DFT results

Q: What does HSE06 ΔSCF on r2SCAN+rVV10 geometries give for a C atom (bonded to H, N and C; one of 2 alike) of intact adsorbed pyridine on amorphous Si3N4 with 4.3 NH2 and 4.3 NH per nm² (coverage 0.86 per nm²) (remark: not checked against measurements; one small patch, and a learned potential made the glass; the surface is metastable, as it has a lower form; less sure, as electrons probably drifted into a level that the hole pulls down)?
A: The core-level C 1s binding-energy shift (relative to C bonded to H, N and C in gaseous pyridine) is -1.09 eV.

Q: What does r2SCAN with half a core hole give for the mean spectrum of 8 random O atoms in a-In-Zn-O (cation ratio In:Zn = 1:3) (pristine structure from quench run 2, 1 eV line broadening, absolute energy scale set by the measured peak of ZnO) (remark: not checked against measurements; a learned potential made the glass)?
A: The absolute height of the 1st of 2 peaks in the oxygen K-edge absorption spectrum is 0.95 Mb and the X-ray absorption cross-section σ at the 2nd of 2 O K-edge peaks is 0.96 Mb.

Q: What does transition-state theory on HSE06-D3(BJ)//r2SCAN+rVV10 give for the reaction SiMe3(NMe2) → SiMe3* + NMe2* (SiMe3(NMe2) = (dimethylamino)trimethylsilane) on amorphous Ta2O5 with 4.7 OH per nm² (1.27 nm² cell, gas at 10 Pa) (remark: r2SCAN+rVV10 missed its lab check on sticking probabilities; one patch of a glass that a learned potential made; the product can fall back, so it assumes a further step that takes 1 s; the slab has a lower form; with estimated vibrations)?
A: The log10 of the net rate per site in s⁻¹ at 150 °C, ignoring competing reactions is 0.8, the log10 of the net rate per site in s⁻¹ at 250 °C, ignoring competing reactions is -1.9, the log10 of the net rate per site in s⁻¹ at 350 °C, ignoring competing reactions is -3.9 and the log10 of the net rate per site in s⁻¹ at 450 °C, ignoring competing reactions is -5.3.

Task: estimate the transition-state theory on HSE06-D3(BJ)//r2SCAN+rVV10 (no better than guessing on published processes) result for the initial uptake of SiCl4 with no inhibitor on Si(110), with one H on each top Si atom versus amorphous SiO2 with 4.1 OH per nm² (precursor pressure of 10 Pa) (remark: r2SCAN+rVV10 missed its lab check on sticking probabilities; first steps on ideal surfaces, not a film's selectivity; one patch of a glass that a learned potential made; the limits are for a further step that takes 1 s or no time; the reference surface relaxed to a lower form; the slab has a lower form; this approach missed its lab check on selectivity).
Answer: lower limit of log10 of the uptake rate on H-terminated Si(110) over that on SiO2 (400 °C) -13.0, lower limit of log10 of the uptake rate on H-terminated Si(110) over that on SiO2 (500 °C) -11.2, lower limit of log10 of the uptake rate on H-terminated Si(110) over that on SiO2 (600 °C) -9.8, upper limit of log10 of the uptake rate on H-terminated Si(110) over that on SiO2 (400 °C) -6.7, upper limit of log10 of the uptake rate on H-terminated Si(110) over that on SiO2 (500 °C) -5.8 and upper limit of log10 of the uptake rate on H-terminated Si(110) over that on SiO2 (600 °C) -5.0